| formula | system | method | remark | result |
|---|---|---|---|---|
| NH2NH adsorbed on Ru(0001) precovered with 1.9 chd per nm² | 1.59 nm² cell, chd: 1,3-cyclohexadiene | RPBE//rev-vdW-DF2 | the same calculation in rev-vdW-DF2 missed its lab check on clean surfaces | reaction energy of formation from gaseous NH3 and gaseous H2 1.53 eV |
| amorphous indium zinc oxide (In:Zn = 5:1 in atomic ratio) with interstitial hydrogen | averaged over sites, Fermi level at E_C, chemical potential from ½H2 | DD-PBE0 | a learned potential made the glass; not checked against measurements; some of its traps are shallow in r2SCAN, and may ionise in a larger cell | defect formation energy E^f[X^q] for q = -1 0.74 eV |
| cyclo[CH2CHCHCHCHCH]* on Ir(211) | - | optB88-vdW//rev-vdW-DF2 | the same calculation in rev-vdW-DF2 missed its lab check | reaction energy of formation from gaseous CH4 and gaseous H2 3.49 eV |
| F on O's site in amorphous In-Zn oxide (In:Zn = 1:2) | at an O site originally bonded to Zn at 1.95 Å, In at 2.15 Å, In at 2.23 Å, Zn at 2.46 Å, In at 2.48 Å, Fermi level at the conduction band minimum, against ½F2 and ½O2 | HISS | a learned potential made the glass; not checked against measurements; one site in one model | defect formation energy E^f[X^q] for q = +1 -1.08 eV; defect formation energy E^f[X^q] for q = -1 1.39 eV |
| COOH on Si-terminated NbSi2(10-12) | - | optB88-vdW//rev-vdW-DF2 | the same calculation in rev-vdW-DF2 missed its lab check | formation energy taking H2O(g), CH4(g) and H2(g) as reference states 1.14 eV |
| Ta(HBr)(NH)Br3 adsorbed on N-terminated ε-TaN(10-11) | - | r2SCAN+rVV10//rev-vdW-DF2 | the same calculation in rev-vdW-DF2 missed its lab check | formation energy referenced to solid Ta and gas-phase HBr, NH3 and H2 -7.78 eV |
| PF2 on the mixed cobalt/silicon-terminated CoSi (100) surface | - | rev-vdW-DF2 | this method missed its lab check | formation energy taking HF(g), PH3(g) and H2(g) as reference states -1.84 eV |
| adsorbed CH3NH on Si-terminated tetragonal MoSi2(112) | - | rev-vdW-DF2 | this method missed its lab check | formation energy taking CH4(g), NH3(g) and H2(g) as reference states -0.15 eV |
| AlBrI on Al-terminated Al3Ta(110) | - | rev-vdW-DF2 | this method missed its lab check | formation energy referenced to solid Al and gas-phase HBr, HI and H2 -3.36 eV |
| interstitial H in amorphous Ga-Zn oxide (Ga:Zn = 1:5) | mean over sites, Fermi level at the conduction band minimum, against ½H2 | DD-PBE0 | a learned potential made the glass; not checked against measurements | defect formation energy E^f[X^q] for q = +1 -0.04 eV; formation energy E_f of the -1 charge state (-1 state restricted to the hydride) 0.09 eV |
| an interstitial O2 molecule in amorphous InGaZnO4 of low density (5.24 g/cm³) | at a site beside a void where it rests at charge 0 as a triplet O2 molecule, with O bonded to no metal, and O bonded to no metal, Fermi level at the conduction band minimum, against O2 gas | HSE06 hybrid DFT | a learned potential made the glass; not checked against measurements, and a related check on crystals missed; without dispersion; one site in one model | defect formation energy E^f[X^q] for q = 0 0.02 eV; defect formation energy E^f[X^q] for q = -1 0.29 eV; defect formation energy E^f[X^q] for q = -2 -0.39 eV |
| Al(C2H5)2Cp adsorbed on Al-terminated γ-TiAl(110) | - | optB88-vdW//rev-vdW-DF2 | the same calculation in rev-vdW-DF2 missed its lab check; some starts fell apart, so it may be short-lived | formation energy (against Al(C2H5)2Cp(g)) -1.19 eV; energy of formation from Al(s), CH4(g) and H2(g) 7.22 eV |